According to r²SCAN, orthorhombic YCoSn (No. 62) has an elastic constant (C44) of 61.1 GPa, an elastic constant (C55) of 54.9 GPa and an elastic constant (C66) of 55.9 GPa. At the r2SCAN+rVV10 level, monoclinic C11H15ClN4 (No. 4) shows an elastic constant (C46) of -0.3 GPa. According to r²SCAN, ThRh3 (Pm-3m) has an elastic constant (C11) of 274 GPa, an elastic constant (C12) of 138 GPa and an elastic constant (C44) of 86.6 GPa. According to r2SCAN+rVV10, orthorhombic K2CuVS4 (No. 70) has an elastic constant (C11) of 95.4 GPa, an elastic constant (C12) of 17.8 GPa, an elastic constant (C13) of 13.6 GPa, an elastic constant (C22) of 37.1 GPa, an elastic constant (C23) of 12.5 GPa and an elastic constant (C33) of 39.8 GPa. At the r2SCAN+rVV10 level, rhombohedral InSnBi (No. 160) shows an elastic constant (C11) of 50.6 GPa, an elastic constant (C12) of 25.7 GPa, an elastic constant (C13) of 22.7 GPa, an elastic constant (C33) of 53.4 GPa, an elastic constant (C44) of 18.5 GPa and an elastic constant (C14) of 4.8 GPa. At the r²SCAN level, monoclinic La8CoRuPt2 (No. 10) shows an elastic constant (C46) of 6.4 GPa. At the r2SCAN+rVV10 level, C5H13Cl3N2Zn (P21) shows an elastic constant (C44) of 3.5 GPa, an elastic constant (C55) of 8.9 GPa, an elastic constant (C66) of 2.8 GPa, an elastic constant (C15) of -1.4 GPa, an elastic constant (C25) of 1.7 GPa and an elastic constant (C35) of 2.8 GPa. At the r²SCAN level, orthorhombic CaZn (No. 63) shows an elastic constant (C11) of 39.6 GPa, an elastic constant (C12) of 29.5 GPa, an elastic constant (C13) of 28.2 GPa, an elastic constant (C22) of 44.7 GPa, an elastic constant (C23) of 28.7 GPa and an elastic constant (C33) of 60.6 GPa. According to r2SCAN+U, orthorhombic K2VF5 (No. 71) has an elastic constant (C11) of 132 GPa, an elastic constant (C12) of 39.7 GPa, an elastic constant (C13) of 21.3 GPa, an elastic constant (C22) of 63.7 GPa, an elastic constant (C23) of 16.5 GPa and an elastic constant (C33) of 56.6 GPa. At the r²SCAN level, orthorhombic NbAs (No. 62) shows an elastic constant (C44) of 71.0 GPa, an elastic constant (C55) of 119 GPa and an elastic constant (C66) of 137 GPa. According to r2SCAN+rVV10, monoclinic CdZn2PBr3 (No. 6) has an elastic constant (C11) of 46.7 GPa, an elastic constant (C12) of 12.9 GPa, an elastic constant (C13) of 12.0 GPa, an elastic constant (C22) of 66.2 GPa, an elastic constant (C23) of 26.4 GPa and an elastic constant (C33) of 53.3 GPa. At the r2SCAN+rVV10 level, C2H2N6 (P21/c) shows an elastic constant (C44) of 43.7 GPa, an elastic constant (C55) of 15.8 GPa, an elastic constant (C66) of 12.2 GPa, an elastic constant (C15) of -1.0 GPa, an elastic constant (C25) of -15.3 GPa and an elastic constant (C35) of -15.3 GPa.